Ta1 Ti1 [Cmmm], -1.5% uniaxial strain along [100] by MACE-MPA-0 (machine-learned potential) -> ΔE vs. the undeformed cell 0.096 meV atom⁻¹, uniaxial stress (tension positive) -0.163 GPa
Co3 Fe1 Ni1 [Cm], -1.5% biaxial strain in the (001) plane by GGA-PBEsol (remark: doubtful) -> ΔE vs. the undeformed cell 5.523 meV atom⁻¹
Ag1 In1 [P-6m2], +4.5% biaxial strain in the (0001) plane by PET-OMat-S (machine-learned potential) -> ΔE vs. the undeformed cell 19.53 meV atom⁻¹, half-trace of the in-plane stress tensor (compression negative) 1.270 GPa
Ge1 Sb2 Te4, freestanding sheet, +1% uniaxial strain in its plane, at right angles to a shortest lattice vector, other dimensions held by PET-OMAD-S (machine-learned potential) -> ΔE vs. the undeformed cell 0.394 meV atom⁻¹, 2D uniaxial stress σ (positive in tension) 0.594 N/m
C2 Ta1 V1 [P-6], +2.4% biaxial strain in the (11-20) plane, other dimensions held by GGA-PBE -> ΔE vs. the undeformed cell 22.22 meV atom⁻¹, half-trace of the in-plane stress tensor (compression negative) 12.88 GPa
Ga1 Zn3 [Immm], +1% biaxial strain in the (001) plane by GGA-PBE (remark: doubtful) -> ΔE vs. the undeformed cell 0.978 meV atom⁻¹
O4 Ti1 W1 [Pmn21], +1.2% shear strain between [010] and [001] by PET-MAD-S 1.6 (machine-learned potential) -> ΔE vs. the undeformed cell 1.213 meV atom⁻¹, shear stress component 3.022 GPa
hawleyite (CdS), +3% shear strain between [001] and [110] by GGA-PBEsol -> ΔE vs. the undeformed cell 1.821 meV atom⁻¹, shear stress component 0.788 GPa
Eu1 La1 O8 P2 [I-4m2], -2% biaxial strain in the (110) plane by PET-OMat-S (machine-learned potential) -> ΔE vs. the undeformed cell 5.226 meV atom⁻¹, half-trace of the in-plane stress tensor (compression negative) -3.051 GPa
C1 Hf3 N2 [P-3m1], -1.6% biaxial strain in the (0001) plane by PET-MAD-S 1.6 (machine-learned potential) -> ΔE vs. the undeformed cell 8.162 meV atom⁻¹, half-trace of the in-plane stress tensor (compression negative) -6.977 GPa
TaNb3VN5 [Cm], -1.2% biaxial strain in the (001) plane by PET-OMat-S (machine-learned potential) -> ΔE vs. the undeformed cell 6.788 meV atom⁻¹, half-trace of the in-plane stress tensor (compression negative) -8.524 GPa
4H-SiC [P63mc], +2.4% biaxial strain in the (0001) plane by GFN1-xTB (tight binding) -> ΔE vs. the undeformed cell 19.05 meV atom⁻¹, half-trace of the in-plane stress tensor (compression negative) 10.82 GPa